Computed values

Task: estimate the PBE0-D3(BJ)//ωB97X-D3(BJ) result for the reactant complex of the gas-phase ligand exchange MoH2(EtCp)2 + AlCl3 → MoH(EtCp)2Cl + AlHCl2 (spin singlet) (remark: not checked against measurements).
Answer: H_rel (298 K, separated reactants as zero) -156.9 kJ mol⁻¹

Task: estimate the ωB97M-V//ωB97X-D3(BJ) result for the reactant-side complex (gas-phase protolysis, Ta(CH3)2Cl3 + HCl → Ta(CH3)Cl4 + CH4) (spin singlet) (remark: not checked against measurements).
Answer: H_rel (298 K, separated reactants as zero) -11.7 kJ mol⁻¹

Task: estimate the PBE0-D3(BJ)//ωB97X-D3(BJ) result for the reactant complex of the gas-phase abstraction Mo(PhEt)2 + CH3 → Mo(cyclo[C(CHCH3)CHCHCHCHCH])(PhEt) + CH4 (doublet; PhEt: ethylbenzene) (remark: not checked against measurements).
Answer: H_rel (298 K, separated reactants as zero) -5.8 kJ mol⁻¹

Q: What does PBE0-D3(BJ)//ωB97X-D3(BJ) give for the entrance-channel complex of the gas-phase ReCl5 + SiH2Cl2 → ReHCl4 + SiHCl3 exchange reaction (spin triplet) (remark: not checked against measurements; strong spin-orbit coupling is left out)?
A: The H_rel (298 K, separated reactants as zero) is -11.2 kJ mol⁻¹.

Task: estimate the ωB97M-V//ωB97X-D3(BJ) result for the entrance-channel complex of the protolysis RhCl3(g) + CH3C(O)OH(g) → Rh(CH3C(O)O)Cl2(g) + HCl(g) (spin singlet) (remark: not checked against measurements; a ground state's spin is unsure).
Answer: H_rel (298 K, separated reactants as zero) -124.3 kJ mol⁻¹

Task: estimate the PW6B95-D3(BJ)//ωB97X-D3(BJ) result for the reactant complex of the gas-phase ligand exchange Rh(EtCp)(chd) + AlCl3 → Rh(chd)Cl + Al(EtCp)Cl2 (singlet; chd: 1,3-cyclohexadiene) (remark: not checked against measurements).
Answer: H_rel (298 K, separated reactants as zero) -86.9 kJ mol⁻¹

Q: What does ωB97M-V//ωB97X-D3(BJ) give for the reactant complex of the gas-phase ligand exchange AlH2(CH3) + BH3 → AlH3 + BH2CH3 (singlet) (remark: not checked against measurements)?
A: The H_rel (298 K, separated reactants as zero) is -168.9 kJ mol⁻¹.

Q: What does r²SCAN-D4//ωB97X-D3(BJ) give for the reactant complex of the gas-phase abstraction Ru(C6H6)(chd) + F → Ru(cyclo[CH2CHCHCHCHCH])(C6H6) + HF (doublet; chd: 1,3-cyclohexadiene) (remark: not checked against measurements)?
A: The H_rel (298 K, separated reactants as zero) is -256.9 kJ mol⁻¹.

Q: What does PBE0-D3(BJ)//ωB97X-D3(BJ) give for an intermediate of the gas-phase ligand exchange Sc(Me-amd)Cp2 + SiH2Cl2 → ScCp2Cl + SiH2ClN(C(CH3)(NCH3))(CH3) (singlet, with both the old and the new bonds; Me-amd: N,N'-dimethylacetamidinate) (remark: not checked against measurements)?
A: The H_rel (298 K, separated reactants as zero) is -8.5 kJ mol⁻¹.

Task: estimate the r²SCAN-D4//ωB97X-D3(BJ) result for an intermediate of the gas-phase ligand exchange CuI + AlH(CH3)2 → CuH + Al(CH3)2I (singlet, with both the old and the new bonds) (remark: not checked against measurements).
Answer: H_rel (298 K, separated reactants as zero) -182.6 kJ mol⁻¹

Q: What does r²SCAN-D4//ωB97X-D3(BJ) give for the product complex of the gas-phase protolysis Sc(N(CH3)2)3 + HBr → Sc(N(CH3)2)2Br + HN(CH3)2 (spin singlet) (remark: not checked against measurements)?
A: The H_rel (298 K, separated reactants as zero) is -265.9 kJ mol⁻¹.

Task: estimate the r²SCAN-D4//ωB97X-D3(BJ) result for the entrance-channel complex of the protolysis In(CH3)3(g) + HN(CH3)2(g) → In(N(CH3)2)(CH3)2(g) + CH4(g) (spin singlet) (remark: not checked against measurements).
Answer: H_rel (298 K, separated reactants as zero) -77.2 kJ mol⁻¹

Q: What does PBE0-D3(BJ)//ωB97X-D3(BJ) give for the entrance-channel complex of the gas-phase Si(CH3)(OCH3)3 + Al(CH3)3 → Si(CH3)2(OCH3)2 + Al(CH3O)(CH3)2 exchange reaction (spin singlet) (remark: not checked against measurements)?
A: The H_rel (298 K, separated reactants as zero) is -78.0 kJ mol⁻¹.

Task: estimate the ωB97M-V//ωB97X-D3(BJ) result for the reactant complex of the gas-phase abstraction Mo((CH3)3CN)2Cl2 + OH → Mo(CH3C(CH2)(CH3)N)((CH3)3CN)Cl2 + H2O (doublet spin state) (remark: not checked against measurements).
Answer: H_rel (298 K, separated reactants as zero) -117.2 kJ mol⁻¹

Task: estimate the PBE0-D3(BJ)//ωB97X-D3(BJ) result for the product complex of the gas-phase ligand exchange AlH(C2H5)2 + AlH3 → AlH2(C2H5) + AlH2(C2H5) (spin singlet) (remark: not checked against measurements).
Answer: H_rel (298 K, separated reactants as zero) -156.3 kJ mol⁻¹

Q: What does PW6B95-D3(BJ)//ωB97X-D3(BJ) give for the reactant complex of the gas-phase ligand exchange SiH(CH3)2(N(CH3)2) + AlH3 → SiH2(CH3)(N(CH3)2) + AlH2(CH3) (singlet) (remark: not checked against measurements)?
A: The H_rel (298 K, separated reactants as zero) is -124.1 kJ mol⁻¹.

Q: What does PBE0-D3(BJ)//ωB97X-D3(BJ) give for an intermediate of the gas-phase ligand exchange IrF6 + Al(N(CH3)2)3 → Ir(N(CH3)2)F5 + Al(N(CH3)2)2F (quartet, whose only reacting bonds are the old Al-N and the new Al-F) (remark: not checked against measurements; spin-contaminated; strong spin-orbit coupling is left out)?
A: The H_rel (298 K, separated reactants as zero) is -402.4 kJ mol⁻¹.

Q: What does PBE0-D3(BJ)//ωB97X-D3(BJ) give for the reactant complex (RC) for the insertion reaction SiH2I2 + GeH2 → GeH3SiHI2 in the gas phase (spin singlet) (remark: not checked against measurements)?
A: The H_rel (298 K, separated reactants as zero) is -58.2 kJ mol⁻¹.

Task: estimate the PW6B95-D3(BJ)//ωB97X-D3(BJ) result for the reactant complex of the gas-phase protolysis Sc(Me-amd)3 + N2H4 → Sc(Me-amd)2(NH2NH) + HMe-amd (singlet; HMe-amd: N,N'-dimethylacetamidine, Me-amd: N,N'-dimethylacetamidinate) (remark: not checked against measurements).
Answer: H_rel (298 K, separated reactants as zero) -56.0 kJ mol⁻¹

Q: What does PBE0-D3(BJ)//ωB97X-D3(BJ) give for the reactant complex of the gas-phase oxidative addition CuCp + SiH2Cl2 → CuH(SiHCl2)Cp (spin singlet) (remark: not checked against measurements)?
A: The H_rel (298 K, separated reactants as zero) is -82.7 kJ mol⁻¹.

Task: estimate the r²SCAN-D4//ωB97X-D3(BJ) result for an intermediate of the gas-phase ligand exchange NbI5 + Al(C2H5)3 → Nb(C2H5)I4 + Al(C2H5)2I (singlet, with both the old and the new bonds) (remark: not checked against measurements).
Answer: H_rel (298 K, separated reactants as zero) -43.1 kJ mol⁻¹

Task: estimate the ωB97M-V//ωB97X-D3(BJ) result for the MoH2(O)2···SiH3Br product complex formed by gas-phase ligand exchange between MoH(O)2Br and SiH4 (spin singlet) (remark: not checked against measurements).
Answer: H_rel (298 K, separated reactants as zero) 27.0 kJ mol⁻¹

Task: estimate the PW6B95-D3(BJ)//ωB97X-D3(BJ) result for the reactant complex of the gas-phase ligand exchange ScBr3 + GeH4 → ScHBr2 + GeH3Br (singlet) (remark: not checked against measurements).
Answer: H_rel (298 K, separated reactants as zero) -43.6 kJ mol⁻¹

Q: What does PW6B95-D3(BJ)//ωB97X-D3(BJ) give for an intermediate in the gas-phase exchange of ligands between IrCl(CO)3 and AlI3 to give IrI(CO)3 and AlClI2 (on the singlet surface but off the reaction path, with the old bonds as well as the new) (remark: not checked against measurements)?
A: The H_rel (298 K, separated reactants as zero) is -104.2 kJ mol⁻¹.